DFT results

We ran r²SCAN+rVV10 on the band of the O-H stretch of weakly hydrogen-bonded OH bonded to Si (the lower in wavenumber of 2 such; 2 modes per cell) at the reacting site after the step O-SiMe3* + AlCl3 → O-AlCl2* + SiMe3Cl (earlier: SiMe3(NMe2) binds at O-H and loses NMe2 as HNMe2) on SiO<sub>2</sub>(101) (α-cristobalite, 4.9 single silanols/nm²) (1.6 nm² per periodic cell) (remark: the product may have lower forms) and found that its d<sub>avg</sub> of the bonds involved in the stretching mode is 0.969 Å, its Cartesian spring constant between the bonded atoms along the internuclear axis is 46.6 eV/Å² and its H···Cl/O hydrogen-bond distance is 2.37 Å.
When the band of the Mo-O stretch of O bonded to Mo (one mode per cell) at the reacting site before the step MoO2Cl* → MoO2* + Cl* (earlier: MoO2Cl2 dissociates at its bond to Cl) on bare anatase TiO<sub>2</sub>(101) surface (1.2 nm² per periodic cell) is calculated with DFT (PBEsol), the d<sub>avg</sub> of the bonds involved in the stretching mode is 1.673 Å.
When the band of the Sn-H stretch of SnH3 bonded to Si (one mode per cell) at the reacting site after the step SnH4(g) → SnH3* + H* (at two bonded surface atoms (bare Si and bare Si)) on Si(110) with adsorbed H covering the rest of the surface (1.3 nm² per periodic cell) is calculated with rev-vdW-DF2 (remark: the product may have lower forms), the d<sub>avg</sub> of the bonds involved in the stretching mode is 1.719 Å.
When the band of the O-H stretch of OH bonded to Ga (one mode per cell) at the reacting site before the step O-HfCl3* + H2O → O-HfCl2(OH)* + HCl (earlier: HfCl4 binds at O-H and loses Cl as HCl) on amorphous InGaZnO<sub>4</sub> with a surface OH density of 6.9 nm⁻² (1.2 nm² per periodic cell) is calculated with rev-vdW-DF2 (remark: one small patch, and a learned potential made the glass; other bonds also changed, which the equation doesn't show), the d<sub>avg</sub> of the bonds involved in the stretching mode is 0.974 Å.
We ran DFT (PBEsol) on the band of the symmetric Hf-O stretch of OH bonded to two Hf (mixed with the bend of OH bonded to two Hf; one mode per cell) at the reacting site after the step OH* + MeSO3H → O3SMe* + H2O on OH-covered monoclinic HfO<sub>2</sub>(-111) (2.3 terminal OH nm⁻², 2.3 bridging OH nm⁻²) (1.3 nm² per periodic cell) (remark: the product may have lower forms) and found that its d<sub>avg</sub> of the bonds involved in the stretching mode is 2.134 Å.
When the band of the Ti-N stretch of N bonded to Hf and five Ti (mixed with the motion of the slab's own bonds; one mode per cell) at the reacting site after the step HfCl4 → HfCl3* + Cl* on bare (100) facet of TiN (1.2 nm² per periodic cell) is calculated with r²SCAN+rVV10 (remark: the product may have lower forms), the d<sub>avg</sub> of the bonds involved in the stretching mode is 2.213 Å, the Cartesian spring constant between the bonded atoms along the internuclear axis is 3.4 eV/Å² and the assigned motion's contribution to the vibrational band is 54 %.
We ran r²SCAN+rVV10 on the band of the antisymmetric Hf-N stretch of NH2 bonded to Hf (mixed with the rock of NH2 bonded to Hf; one mode per cell) at the reacting site after the step N-Hf(NH2)(NEtMe)2* + NH3 → N-Hf(NH2)2(NEtMe)* + HNEtMe (earlier: Hf(NEtMe)4 binds at N-H and loses NEtMe as HNEtMe, then NH3 replaces the grafted group's NEtMe with NH2, releasing HNEtMe) on β-Si<sub>3</sub>N<sub>4</sub>(0001) with NH<sub>2</sub> and NH coverages of 6.0 and 6.0 nm⁻² (1.5 nm² per periodic cell) (remark: the product may have lower forms) and found that its d<sub>avg</sub> of the bonds involved in the stretching mode is 2.086 Å and its Cartesian spring constant between the bonded atoms along the internuclear axis is 14.5 eV/Å².
We ran rev-vdW-DF2 on the band of the Mo-O stretch of O bonded to Mo (one mode per cell) at the reacting site after the step O-H* + MoO2Cl2 → O-MoO2Cl* + HCl on hydroxylated h-La<sub>2</sub>O<sub>3</sub>(0001) (10.0 OH nm⁻²) (1.2 nm² per periodic cell) (remark: one of several forms of this termination; the product may have lower forms) and found that its d<sub>avg</sub> of the bonds involved in the stretching mode is 1.712 Å.
When the band of the Hf-N stretch of N bonded to two C and Hf (mixed with the rock of CH3 bonded to N; one mode per cell) at the reacting site after the step Hf(NMe2)4 → Hf(NMe2)3* + NMe2* on bare (10-10) facet of GaN (1.0 nm² per periodic cell) is calculated with DFT (PBEsol) (remark: the product may have lower forms), the d<sub>avg</sub> of the bonds involved in the stretching mode is 2.070 Å.
When the band of the symmetric C-H stretch of CH3 bonded to Al (one mode per cell) at the reacting site after the step AlHMe2 → AlMe2* + H* on clean (110) surface of molybdenum (1.1 nm² per periodic cell) is calculated with rev-vdW-DF2 (remark: the product may have lower forms), the d<sub>avg</sub> of the bonds involved in the stretching mode is 1.103 Å.
We ran DFT (PBEsol) on the band of the antisymmetric N-C stretch of CH3 bonded to N (the higher in wavenumber of 2 such; 2 modes per cell) at the reacting site after the step N-H* + Hf(NMe2)4 → N-Hf(NMe2)3* + HNMe2 on saturated AlN(10-10) with one Al–NH<sub>2</sub> bond per topmost Al and one N–H bond per topmost N (0.9 nm² per periodic cell) (remark: the product may have lower forms) and found that its d<sub>avg</sub> of the bonds involved in the stretching mode is 1.443 Å.
When the band of the antisymmetric C-H stretch of CH3 bonded to N (the lower in wavenumber of 2 such; one mode per cell) at the reacting site after the step SiMe3(NMe2) → SiMe3* + NMe2* on bare (-111) surface of monoclinic ZrO<sub>2</sub> (1.3 nm² per periodic cell) is calculated with DFT (PBEsol) (remark: the product may have lower forms), the d<sub>avg</sub> of the bonds involved in the stretching mode is 1.110 Å.
We ran DFT (PBEsol) on the band of the antisymmetric Ti-Cl stretch of Cl bonded to Ru and Ti (one mode per cell) at the reacting site after the step TiCl3* → TiCl2* + Cl* (earlier: TiCl4 dissociates at its bond to Cl) on clean (0001) surface of ruthenium (1.0 nm² per periodic cell) (remark: the product may have lower forms) and found that its d<sub>avg</sub> of the bonds involved in the stretching mode is 2.319 Å.
We ran rev-vdW-DF2 on the band of the As-Si stretch of Si bonded to As and three C (one mode per cell) at the reacting site after the step SiMe3(NMe2) → SiMe3* + NMe2* on bare (110) facet of GaAs (1.4 nm² per periodic cell) (remark: the product may have lower forms) and found that its d<sub>avg</sub> of the bonds involved in the stretching mode is 2.403 Å.
When the band of the Ge-Si stretch of Si bonded to three C and Ge (mixed with the motion of the slab's own bonds; one mode per cell) at the reacting site after the step SiMe3(NMe2) → SiMe3* + NMe2* on adsorbate-free Ge(100) with tilted dimers in a p(2×2) arrangement (1.3 nm² per periodic cell) is calculated with rev-vdW-DF2 (remark: the product may have lower forms), the d<sub>avg</sub> of the bonds involved in the stretching mode is 2.408 Å.
When the band of the Si-O stretch of O bonded to three Al and Si (mixed with the symmetric Al-O stretch of O bonded to three Al and Si; one mode per cell) at the reacting site after the step SiMe3Cl → SiMe3* + Cl* on adsorbate-free α-Al<sub>2</sub>O<sub>3</sub>(0001) (1.4 nm² per periodic cell) is calculated with r²SCAN+rVV10 (remark: other bonds also changed, which the equation doesn't show; the product may have lower forms), the d<sub>avg</sub> of the bonds involved in the stretching mode is 1.726 Å, the Cartesian spring constant between the bonded atoms along the internuclear axis is 13.1 eV/Å² and the assigned motion's contribution to the vibrational band is 58 %.